Computed values

Al₄TaTi (space group Cmcm, no. 63), (010) surface plane, 12.2 Å slab by HSE => calculated bandgap 0.00 eV
orthogersdorffite (NiAsS), (010) surface plane, 11.2 Å slab by PBEsol+DMFT => max. long-lived d moment (PM state) 0.195 μ_B, maximum equal-time d-shell moment 1.063 μ_B, QP mass enhancement 1.343
LaAgOSe (space group P4/nmm), (101) surface, 11.2 Å film by LDA => calculated minimum direct band gap 0.979 eV
Pt₃S₂Se₄, 2D form by LDA => valence band maximum below the vacuum level 5.96 eV
Bi₂SnGa₂ (space group I4/mmm, no. 139), Sb_Bi center, 1-in-10 replacement by PET-OMat-S (machine-learned potential) => substitutional energy -0.05 eV
AuCaAs (space group P6₃mc, no. 186), (112̄0) surface plane, 6.6 Å slab by r²SCAN => valence band maximum below the vacuum level 4.57 eV
FeNi2 (space group P-62m), (10-10) surface, 5.9 Å film by GGA-PBEsol => avg. NN distance rNN 2.358 Å, vertical distance between the film's topmost and bottommost nuclei 4.012 Å, shortest interatomic distance 2.333 Å
ordered Mn₄OsSi₀.₅Ge₀.₅ (space group C2/m, no. 12) by GGA-PBEsol (remark: doubtful: it relaxed to a cell whose proportions differ from the given one's by over 8%) => magnetic moment 0.17 μB per atom
SnSe₂, P_Se center in a sheet, 1-in-24 replacement by HSE => calculated largest spacing between adjacent energy levels near the Fermi level 1.359 eV, calculated E_LUMO − E_HOMO 0.000 eV
Ni₂MgO₄ (space group I4₁/amd, no. 141), Ca_Mg center, 1-in-4 replacement by r²SCAN (remark: doubtful) => substitutional energy 0.00 eV
MnK₂I₅ (space group I4mm, no. 107), (100) surface plane, 8.3 Å slab by HSE => avg. NN distance rNN 2.963 Å, vertical distance between the film's topmost and bottommost nuclei 7.334 Å, shortest interatomic distance 2.706 Å
VNb₂Ta₃C₆ (space group P3m1, no. 156), Ti_Ta center (site 2 of 3), 1-in-12 replacement by r²SCAN => a-axis lattice constant 3.130 Å, unit cell dimension c 15.25 Å, avg. dopant–NN distance (6 neighbors) 2.202 Å, relative change in volume per atom -0.321 %
Ba₂SiSe₃S₂ (space group Cm, no. 8) by GGA-PBEsol => mean atomic volume 28.4 Å^3/atom
alpha-WO₃ (space group P4/nmm, no. 129), Hf_W center, 1-in-8 replacement by HSE => calculated largest spacing between adjacent energy levels near the Fermi level 2.216 eV, calculated E_LUMO − E_HOMO 0.000 eV [measured: undoped WO3 (P21/c): band gap = 2.62 eV]
GaAlNiIr₂Zr₃Mg (space group Pm, no. 6) by HSE (remark: doubtful: it includes the strain energy of another functional's geometry) => enthalpy of formation -0.81 eV per atom
Nb₄Ta₃N₇ (space group Amm2, no. 38), C_N center (site 1 of 7), 14.3% C doping by HSE => density of states N(E) averaged over approximately EF ± 0.4 eV 0.202 states/eV per atom
WTi₂Si₂, (101)-cut slab, thickness: approx. 11 Å, indexing: ordered cell, substitution: Hf for outermost Ti by r²SCAN => WF 3.73 eV
V₂InYO₈ (space group I4̄m2, no. 119), (100) surface plane, 10.5 Å slab by GGA-PBEsol => conduction band minimum below the vacuum level 4.83 eV
Ni₄Co₂Mn (space group Cm, no. 8) by r²SCAN => magnetic moment 1.45 μB per atom
MgHg2Zn2Se5 (space group I-4m2), (100) surface, 6.2 Å film by MS-B86bl => conduction band minimum below the vacuum level 3.94 eV
TiV3Pd8 (space group C2/m) by r²SCAN => mean atomic volume 14.4 Å^3/atom
Cu₁₀MgSr (space group Pmmm, no. 47), neutral V_Cu center (site 4 of 5), vs. pure elements, 24 atoms/cell by HSE (remark: doubtful: it includes the strain energy of another functional's geometry) => E_form 0.49 eV
Ag2CdSiSe4 (space group I-42m) by r²SCAN => calculated largest spacing between adjacent energy levels near the Fermi level 0.758 eV, calculated E_LUMO − E_HOMO 0.758 eV
Al₄Cu₂Ir (space group Cmmm, no. 65), neutral V_Cu center, cell size N_atoms = 28 by r²SCAN => density of states N(E) averaged over approximately EF ± 0.4 eV 0.237 states/eV per atom
Al₈Mo₃ (space group C2/m, no. 12), (100) surface plane, 9.0 Å slab by HSE => WF 4.04 eV
Cu₂CaSiS₄ (space group I4̄2m, no. 121), neutral Arᵢ center, cell size N_atoms = 32 by HSE => calculated largest spacing between adjacent energy levels near the Fermi level 2.721 eV, calculated E_LUMO − E_HOMO 2.721 eV
Co₂La (space group P6/mmm, no. 191) by HSE => calculated bandgap 0.00 eV
Al₄CoTi (space group Amm2, no. 38), neutral V_Ti center, vs. pure elements, 36 atoms/cell by vdW-DF2 (remark: doubtful: it includes the strain energy of another functional's geometry) => E_form 0.93 eV
LaScZn4 (space group F-43m), neutral Sc-on-La antisite, 24-atom cell by LDA => density of states N(E) averaged over approximately EF ± 0.4 eV 0.821 states/eV per atom
Ta5Mo (space group P-3m1), (10-10) surface, 15.9 Å film by r2SCAN+SOC => WF 3.83 eV
Zr2TiO4 (space group Fmmm) by v2-sregTM => density of states N(E) averaged over approximately EF ± 0.4 eV 0.343 states/eV per atom
ordered Zr₀.₅Ti₁.₅CS (space group P3m1, no. 156), (112̄0) surface plane, 8.1 Å slab by r²SCAN => calculated bandgap 0.00 eV